DFT results

Task: estimate the DFT-r2SCAN result for InNi$_{3}$Zn$_{2}$ (space group P4/mmm).
Answer: interband ε2 (0.5 eV) 33, interband ε2 (0.75 eV) 15, interband ε2 (1 eV) 15, interband ε2 (1.25 eV) 20, interband ε2 (1.5 eV) 18 and interband ε2 (2 eV) 10

Task: estimate the DFT-r2SCAN result for AsNbRu (space group P$\bar{6}$2m).
Answer: quadrupole coupling size (Ru) 42.9 MHz and highest NQR line (Ru) 12.8 MHz

Task: estimate the DFT-r2SCAN result for SrMgAg4 (space group F-43m).
Answer: shear modulus 17.7 GPa, Young's modulus 48.5 GPa, Poisson ratio 0.37, density 6.97 g/cm³, hydrostatic bulk modulus 62.4 GPa and universal anisotropy index 0.14

Q: What does DFT-r2SCAN give for Y2RuAl3 (space group P63/mmc)?
A: The mean Bader charge (Y) is 1.50 e, the mean Bader charge (Ru) is -3.21 e and the mean Bader charge (Al) is 0.07 e.